Simulation summary

crystal, space group, theory, E_f [eV atom⁻¹]
monoclinic C6H24Br2N4O2, No. 14, r²SCAN+rVV10, -0.41
triclinic CuZn4Te4O12Cl2, No. 2, r2SCAN, -1.28
monoclinic UAg3I2F6, No. 12, r²SCAN+U, -2.17
orthorhombic Al2Cu5Ni, No. 55, r2SCAN, -0.23